Computed values

ωB97X-D3(BJ) run on gas-phase protonolysis CpIn + HBr → InBr + CpH finished: reacting In-C bond length in reactant 1 = 2.59 Å, MBO(In–C) for the reacting bond in the first reactant = 1.35, Hirshfeld stockholder charge of the first reactant's indium atom = 0.23 e, second reactant's reacting H–Br bond length = 1.42 Å, Mayer bond order of the reacting H-Br bond in the second reactant = 0.99
RPBE + harmonic transition-state theory on rescaled rev-vdW-DF2 geometries and vibrations run on N diffusion into the Si-terminated C49-TiSi₂(021) surface, axes a < c < b, the most weakly bound atom of an adsorbed layer of 4.9 N atoms/nm² (4 per cell), with the others left on the surface, from its most stable site up to 2.37 Å deep to that 2.37 to 4.73 Å deep (remark: not checked against measurements; the real surface would probably be partly covered by its own adatoms) finished: base-10 logarithm of the rate constant in s⁻¹ at 200 °C = -14.3, base-10 logarithm of the rate constant in s⁻¹ at 300 °C = -9.5, base-10 logarithm of the rate constant in s⁻¹ at 400 °C = -6.2
r²SCAN on HSE06 geometries run on zincblende indium(III) phosphide, Sn on the In site complexed with a P monovacancy, charge +1, spin 1/2, about Cs symmetry, nucleus: In with 3 P at 2.55 to 2.58 Å, with the most spin, mean of 2 alike (remark: this charge is never the stable one; the isotropic part lacks core polarization; in a test radical the isotropic part was over 25% off the all-electron value) finished: Fermi contact hyperfine parameter a of ¹¹⁵In = 841 MHz, axial component of the ¹¹⁵In hyperfine tensor, (A∥ − a_iso)/2 = 49.8 MHz
HSE06-D3(BJ)//r²SCAN+rVV10 run on (0001) surface of β-Si₃N₄ terminated by NH₂ (6.0 nm⁻²) and NH (6.0 nm⁻²), etch step (*N)2(*NH)Ti(NH2) + HF(g) + H2O(g) → (*N)2(*NH)TiF + H2O(g) + NH3(g) (HF replacing NH2, with H2O as the proton's relay; Ti in place of the reacting Si atom), 1.50 nm² cell (remark: r2SCAN+rVV10 missed its lab check on barriers; a higher saddle may lie on the way) finished: reverse barrier from the adsorbed products = 0.83 eV
r2SCAN run on amorphous In-Ga-O with In:Ga = 1:1, In atom (with a share of the trapped electrons; neighbours O at 2.20, 2.27, 2.37 and 2.40 Å; nearest metal Ga at 3.19 Å; 1.95 Å from the defect) at an O vacancy (charge 0; the missing O was bonded to 2 In and 2 Ga; nearest metals In at 2.0 Å, Ga at 2.0 Å, Ga at 2.4 Å, In at 2.9 Å and In at 3.4 Å) (remark: not checked against measurements; a learned potential made the glass; with the core hole its sign may differ) finished: initial-state indium 1s core-electron binding energy minus its mean value in the film without defects = 0.37 eV, initial-state In 1s core-level shift (CLS) from the same atom's binding energy in the pristine structure = 0.01 eV
ωB97M-V//r²SCAN+rVV10 run on InF₃(011̄2) surface, reaction In* + 3 F* + 2 Htfac(g) → In vacancy + InF(tfac)2(g) + 2 HF(g) (tfac = trifluoroacetylacetonate) at a top In atom (originally bonded to 6 F), 1.17 nm² cell (remark: r2SCAN+rVV10 missed its lab check on which materials etch) finished: overall reaction energy, normalised to the number of atoms removed = 3.49 eV
LAK on r²SCAN geometries run on amorphous In-Zn-O with In:Zn = 5:1, In atom (with a share of the trapped electrons; neighbours O at 2.07, 2.15, 2.23 and 2.62 Å; H at 2.18 Å; nearest metal In at 2.97 Å; 1.72 Å from the defect) at an O vacancy holding one H (charge -1; as H on metal; the missing O was bonded to 4 In; nearest metals In at 1.7 Å, In at 2.4 Å, In at 2.4 Å, In at 2.8 Å and Zn at 3.4 Å) (remark: such values missed their lab check, which had only other elements; a learned potential made the glass; metals trap two of the electrons, and in HSE06 such forms are almost never as stable as charge +1) finished: quadrupole coupling constant C_Q of ¹¹⁵In = -298 MHz, quadrupole asymmetry parameter η = 0.37
r2SCAN run on rhombohedral lanthanum aluminum oxide (space group R3̄c), Mg on the Al site complexed with N on the O site, charge +4, C1 symmetry, local vibrational mode: the highest of 4 found about its light atoms, mainly a stretch of O-N finished: KE(defect N)/KE(mode) = 0.58, fractional contribution to the kinetic energy of the mode from one oxygen atom located 1.29 Å from the defect nitrogen = 0.34, fractional contribution to the kinetic energy of the mode from one oxygen atom located 1.30 Å from the defect nitrogen = 0.06, angle of the mode eigenvector to the crystallographic c axis at the defect's nitrogen atom = 65 degrees
HSE06 run on c-silicon, substitutional Zn complexed with Na at an interstitial site, net spin 1 μB at charge 0 and 0 μB at charge -1 finished: (-/0) thermodynamic transition level above the valence band edge = 0.30 eV, (-/0) thermodynamic transition level below the conduction band edge = 0.84 eV
r²SCAN+rVV10 run on Ce in place of Hf at the 180° domain wall on (100) in polar orthorhombic (Pca21) HfO2, with the tetragonal pattern reversed and the polar layers in register, charge 0, defect at (0, 0, 0) of the non-polar parent's cell, one defect per 51 Å² of wall finished: smallest Ce bond length, most stable domain-wall configuration = 2.11 Å, Bader charge on Ce at the lowest-energy domain-wall site = 2.40 e, minimum Ce bond length in the lower-energy domain = 2.11 Å, Bader atomic charge of Ce in the domain where it is most stable = 2.41 e
HSE06 on r²SCAN geometries run on amorphous Ga-Zn oxide (Ga:Zn = 5:1), O atom (bonded to 2 Ga and 1 Zn; 3.60 Å from the defect) at interstitial H (charge +1; as a hydroxyl; nearest metals Ga at 2.4 Å, Ga at 2.4 Å, Ga at 2.8 Å, Ga at 3.0 Å and Ga at 3.1 Å) (remark: such values missed their lab check; a learned potential made the glass) finished: ¹⁷O NMR quadrupolar coupling parameter C_Q = 5.97 MHz
HSE06 run on monoclinic hafnium dioxide, Y on the Hf site complexed with F at an interstitial site, in its lowest form at each charge (remark: not checked against measurements) finished: E_f(strained) − E_f(unstrained) for q = -2 at EF = E_VBM, hydrostatic ΔV/V0 = -1.5% = 214 meV, E_f(strained) − E_f(unstrained) for q = -2 at EF = E_VBM, hydrostatic ΔV/V0 = +1.5% = -169 meV, formation energy at -2% (001) biaxial strain relative to the unstrained crystal, charge state -2, Fermi level at the valence band maximum = 377 meV, formation energy at +2% (001) biaxial strain relative to the unstrained crystal, charge state -2, Fermi level at the valence band maximum = -278 meV, formation energy change ΔE_form at the VBM for defect charge -2 (uniaxial stress ∥ [100], -1% strain) = 82 meV, formation energy change ΔE_form at the VBM for defect charge -2 (uniaxial stress ∥ [100], +1% strain) = -79 meV